Simulation summary

Hf2TiN2 (001) surface in C2/m, film 22.5 angstroms in thickness
functional: WC
electronic density of states near the Fermi level (within about 0.2 eV): 0.494 states/eV per atom

Mg2La3Pt2AuIn (010) surface in Amm2, film 6.6 angstroms in thickness
functional: AM05
electronic density of states near the Fermi level (within about 0.2 eV): 0.754 states/eV per atom

L21 YCu2In
functional: r2SCAN+SOC
electronic density of states near the Fermi level (within about 0.2 eV): 0.332 states/eV per atom
average Fermi velocity: 7.141 10⁵ m/s

GdAuSn in P63mc, (10-10) surface, 4.0 Å film
functional: DFT (PBEsol)
electronic density of states near the Fermi level (within about 0.2 eV): 1.519 states/eV per atom
spin polarisation of the electronic states near the Fermi level: -47.00 %
highest spin moment of any atom: 7.040 μB

Ba2IrO4 (100) surface in I4/mmm, film 10.0 angstroms in thickness
functional: DFT (PBEsol)
electronic density of states near the Fermi level (within about 0.2 eV): 0.783 states/eV per atom

HfTi2AlN in Cmcm
functional: TM
electronic density of states near the Fermi level (within about 0.2 eV): 0.504 states/eV per atom

ZrMnPt2 in I-4m2
functional: vdW-DF-C09
electronic density of states near the Fermi level (within about 0.2 eV): 0.481 states/eV per atom
average Fermi velocity: 4.259 10⁵ m/s
spin polarisation of the electronic states near the Fermi level: -46.15 %
highest spin moment of any atom: 3.486 μB

Sc6Sn2N (111) surface in Fm-3m, film 10.3 angstroms in thickness
functional: DFT (LDA)
electronic density of states near the Fermi level (within about 0.2 eV): 1.261 states/eV per atom